compound  system  method  remark  ΔE for removal of neutral HfF to infinity (all atoms frozen) [eV]
monoclinic-phase HfO2 (-111), bare prior to replacing O with 2 F (0.8 per square nanometre)  recoil ejection of HfF from the surface, HfF incl. shared ligands, outward surface-normal kick, 6 Hf-O, 2 F-Hf surface bonds, Hf 1.59 Å below the top atom, 1.31 nm² cell, 0 K  HSE06 on r2SCAN geometries  not checked against measurements  20.19